Calculated properties

Within r2SCAN, Li2EuGeSeS3 (space group Cm) is found to have an abs(C_Q) for Eu of 47.4 MHz, a highest NQR transition frequency for Eu of 13.5 MHz, a V_zz at the Ge nucleus of 1.18 ×10²¹ V/m², a (V_xx − V_yy)/V_zz at the Ge site of 0.62, an abs(C_Q) for Ge of 5.57 MHz and a highest NQR transition frequency for Ge of 0.899 MHz.
Zr2Au (space group C2/m, no. 12) was studied in r2SCAN, where its Drude plasma energy ħΩ_p equals 3.15 eV, its v_F,rms equals 4.18 ×10⁵ m/s, its ρλ equals 22.0 ×10⁻¹⁶ Ω m², its minimum plasma frequency equals 2.89 eV, its maximum plasma frequency equals 3.37 eV and its resistivity × MFP along the best axis equals 18.5 ×10⁻¹⁶ Ω m².
Within r2SCAN, HfVO4F (space group C2/m) is found to have a single-crystal elastic constant C44 of 17.7 GPa, a single-crystal elastic constant C55 of 65.4 GPa, a single-crystal elastic constant C66 of 26.1 GPa, a single-crystal elastic constant C15 of 31.9 GPa, a single-crystal elastic constant C25 of 1.4 GPa and a single-crystal elastic constant C35 of 18.5 GPa.
Within r2SCAN, WIrP (space group Pnma, no. 62) is found to have a N(E_F) of 0.14 per eV per atom.
Li5NbO5 (space group C2/m, no. 12) was studied in r2SCAN, where its single-crystal elastic constant C44 equals 59.6 GPa, its single-crystal elastic constant C55 equals 54.0 GPa, its single-crystal elastic constant C66 equals 90.4 GPa, its single-crystal elastic constant C15 equals 0.9 GPa, its single-crystal elastic constant C25 equals 17.1 GPa and its single-crystal elastic constant C35 equals -13.0 GPa.
Ba2Cu15Zn2 (space group R-3m) was studied in r2SCAN, where its unscreened Drude plasma frequency ħω_p equals 3.92 eV, its lowest unscreened intraband plasma energy over electric-field directions equals 3.55 eV, its lowest plasmon energy equals 9.86 eV, its plasmonic figure of merit −ε′/ε″ at 633 nm equals 1.2, its solar energy absorption of an opaque layer equals 28 % and its VLT (10 nm film) equals 34 %.
C30H38N4O6S2 (space group P-1, no. 2) was studied in r²SCAN+rVV10, where its m_e* equals 6.90 m_e.
LaNiGa2 (space group Cmmm, no. 65) was studied in r2SCAN, where its minimum nickel–gallium bond distance d_min equals 2.43 Å and its minimum lanthanum–gallium bond distance d_min equals 3.23 Å.
Zr5O2 (space group C2/c, no. 15) was studied in r2SCAN, where its shear modulus equals 78.6 GPa, its modulus of elasticity equals 201 GPa, its Poisson coefficient equals 0.28, its density equals 6.77 g/cm³, its bulk modulus of elasticity equals 151 GPa and its elastic anisotropy (universal index) equals 0.19.
YAgTe2 (space group P-42_1m, no. 113) was studied in r²SCAN+rVV10, where its m_e* in the ab plane equals 0.70 m_e and its electron mass parallel to the c-axis equals 0.38 m_e.
Within r2SCAN, HfZrB4 (space group Pmmm) is found to have an average interband ε₂ between 800 and 2500 nm of 25.
Within r²SCAN+U, Sr3YbMn2O8 (space group Amm2) is found to have a Drude plasma energy ħΩ_p of 1.69 eV, a v_F,rms of 1.56 ×10⁵ m/s, a ρλ of 59.1 ×10⁻¹⁶ Ω m², a minimum plasma frequency of 0.08 eV, a maximum plasma frequency of 2.11 eV and a resistivity × MFP along the best axis of 37.8 ×10⁻¹⁶ Ω m².
Within r²SCAN+rVV10, ReBr2Cl2 (space group C2/m, no. 12) is found to have a m_e* of 2.40 m_e.
CuAs2Te (space group C2/m, no. 12) was studied in r2SCAN, where its electronic density of states N(E_F) with SO coupling equals 0.36 per eV per atom.
lead sesquioxide (Pb2O3) (space group Cmcm, no. 63) was studied in HSE06, where its calculated band gap equals 1.88 eV.
Within r2SCAN, RuRhPd (space group P4/nmm, no. 129) is found to have a 400–700 nm absorption cross section per volume of a sphere in water in the small-particle limit of 7.1 μm²/μm³ and a 700–1350 nm absorption cross section per volume of a sphere in water in the small-particle limit of 1.5 μm²/μm³.